* 4H-SiC (#186), H_i diffusion, path: the lowest for long-range travel within one plane, charge +1: HSE06 hybrid DFT (remark: a rival form or path lies close; not checked against measurements) migration volume (positive if pressure raises the barrier) -0.8 Å³, slope of the migration barrier with tensile biaxial strain in the (001) plane 39 meV/%, slope of the migration barrier with tensile strain under uniaxial stress along [100] (minimum over orientations) -10 meV/%, slope of the migration barrier with tensile strain under uniaxial stress along [100] (maximum over orientations) 67 meV/%
* hydroxylated α-Al2O3(0001) surface with 15.3 bridging OH groups per nm², gain peak (mostly the symmetric Si-H stretch of SiH3 bonded to O) in the infrared difference spectrum (after less before, reacting groups only, field normal to the surface, 20 cm-1 line width) of the step O-H* + SiH3(NSi2H6) → O-SiH3* + disilazane, 1.4 nm² cell: r²SCAN+rVV10 (remark: not checked against measurements; the product may have lower forms) infrared intensity gained (per cell, as that of one line of the same height) 33 km/mol
* amorphous SiO2 with 4.1 OH/nm², reaction O-[C5H13O2Si]* + MoO2Cl2 → O-MoOCl2(O[C5H13O2Si])* at a full inhibitor layer of trimethoxy(propyl)silane (bound by Si(nPr)(OMe)3 + H* → SiC5H13O2* + CH4O; 2.8 per nm²), less one molecule per cell,, 1.45 nm² cell, gas at 10 Pa: transition-state theory on HSE06-D3(BJ)//r²SCAN+rVV10 (remark: not checked against measurements; from a constrained structure, not a true saddle; one patch of a glass that a learned potential made; the slab has a lower form; the true top may be higher; with estimated vibrations) log10 of the rate constant of the reaction from the adsorbed state in s⁻¹ (400 °C) 2.0
* RuCpEt(CO)2 adsorbed on Si(100)-(2×1), with one Cl on each dimer atom, coverage 0.85 per nm², intact: ωB97M-V//r²SCAN+rVV10 (remark: not checked against measurements) adsorption energy (negative if bound) -0.55 eV
* V(111)/Pca2_1-Hf0.5Zr0.5O2(111)/V(111) junction in short circuit, 6 cation planes thick, ordered alloy, bcc V strained to fit the film, abrupt single-domain model, polarization counted from cubic fluorite: PBEsol on r²SCAN+rVV10 geometries (remark: not checked against measurements; an electrode reconstructed) out-of-plane electric field in the film (negative if it opposes the polarization) 1.1 MV/cm
* melt-quenched amorphous InGaZnO4 (quench rate 3 K/ps), O atom (bonded to 2 In and 1 Zn; 3.97 Å from the defect) at interstitial H (charge -1; as H on metal; nearest metals Zn at 1.6 Å, Ga at 2.0 Å, Zn at 2.2 Å, Zn at 2.8 Å and Ga at 2.9 Å): LAK on r²SCAN geometries (remark: such values missed their lab check; a learned potential made the glass; usually not the lowest form at this charge) quadrupole coupling C_Q of ¹⁷O 3.92 MHz
* amorphous Ga-Zn oxide (Ga:Zn = 5:1), O vacancy holding one H (charge 0; as H on metal; the missing O was bonded to 3 Ga; nearest metals Ga at 1.7 Å, Ga at 2.2 Å, Ga at 2.4 Å, Ga at 3.1 Å and Zn at 3.5 Å): HSE06 hybrid DFT (remark: not checked against measurements; a learned potential made the glass) energy relative to the mean of the two neighbouring charge states (positive if this form is never stable) 0.51 eV
* the Σ5 (001) twist grain boundary in CsCl-type RuAl: DFT (PBEsol) (remark: not checked against measurements; a lower structure may exist; the work of separation may be too high) work of separation 4.08 J/m²
* H3PO4-assisted Si(NH2)3-NHSi(NH2)3 + H2O reaction (aqueous Si–N cleavage, silicon nitride cluster model), 3 further explicit waters, etchant at 1 mol/L, associative path: ωB97M-V/SMD//B3LYP-D4 (remark: this method missed its lab check; in ωB97M-V/SMD it lies below a neighboring minimum, so is no barrier from that side) Gibbs energy of the second transition state relative to the separated reactants (H transfer, 25 °C) -31.8 kJ/mol
* gas-phase reaction of Ru(CO)3 with SiH2Cl2 giving the oxidative-addition product RuH(SiHCl2)(CO)3: CCSD(T)//ωB97X-D3(BJ) (remark: the same calculation in ωB97M-V missed its lab check on transition metals' reaction enthalpies) reaction enthalpy at 298 K -185.6 kJ/mol
* monoclinic HfO2, point defect Ti_Hf, in its lowest form at each charge: HSE06 hybrid DFT (remark: the supercell may bias an open shell's anisotropy; not checked against measurements) change in formation energy at a hydrostatic volume change of -1.5% (charge -1, Fermi level at the valence band top) -18 meV, change in formation energy at a hydrostatic volume change of +1.5% (charge -1, Fermi level at the valence band top) 35 meV, change in formation energy at -2% biaxial strain in the (001) plane (charge -1, Fermi level at the valence band top) -10 meV, change in formation energy at +2% biaxial strain in the (001) plane (charge -1, Fermi level at the valence band top) 14 meV, change in formation energy at -1% strain under uniaxial stress along [100] (charge -1, Fermi level at the valence band top) 27 meV, change in formation energy at +1% strain under uniaxial stress along [100] (charge -1, Fermi level at the valence band top) -30 meV
* lone Ru adatom on Ti-terminated TiN(111) with nothing else adsorbed: RPBE (remark: the same calculation in r2SCAN+rVV10 missed its lab check on barriers; the program warned about an electronic state; the slab's magnetism may be an artefact) hopping diffusion barrier in the easiest direction 0.243 eV
* amorphous In-Ga-O with In:Ga = 2:1, In atom (neighbours O at 2.16, 2.16, 2.20, 2.23, 2.27 and 2.27 Å; nearest metal In at 3.12 Å; 5.22 Å from the defect) at an O vacancy (charge +1; the missing O was bonded to 4 In; nearest metals In at 2.1 Å, In at 2.1 Å, In at 2.4 Å, In at 2.4 Å and Ga at 3.8 Å): r2SCAN meta-GGA (remark: not checked against measurements; a learned potential made the glass; it may ionize in a larger cell; this method's Ga and In couplings were 30 to 70% too small in two measured radicals; the isotropic part lacks core polarization) isotropic ¹¹⁵In hyperfine coupling 64.9 MHz, principal ¹¹⁵In hyperfine value (smallest in size) 63.5 MHz, principal ¹¹⁵In hyperfine value (middle in size) 63.8 MHz, principal ¹¹⁵In hyperfine value (largest in size) 67.4 MHz
* layered hexagonal AlN alloyed with Mg and Ta (25% and 12.5% of the cation sublattice, respectively), flat layers imposed, clamped to the wurtzite phase's (0001) plane at -2% biaxial strain, one quasi-random Al30Mg12Ta6N48 cell: r²SCAN+rVV10 (remark: the same calculation in HSE06 missed its lab check) calculated band gap (counting any defect levels) 1.0 eV
* initially bare monoclinic ZrO2(-111), after replacing 5.3 O per nm² by 2 Cl each, reaction O(surface) + Cl2(g) → 2 Cl(surface) + 1/2 O2(g), 1.33 nm² cell: HSE06//r²SCAN+rVV10 (remark: not checked against measurements; a rebuilt layer, which a real surface needn't reach) mean reaction energy (from zero up to this coverage) -0.26 eV
* pristine Ru(0001) surface, reaction Et* → CH2=CH2* + H* (ligand's decomposition on a metal; following C2H6 → Et* + H), 1.01 nm² cell: rev-vdW-DF2//r²SCAN+rVV10 activation barrier 0.24 eV, reverse barrier 0.45 eV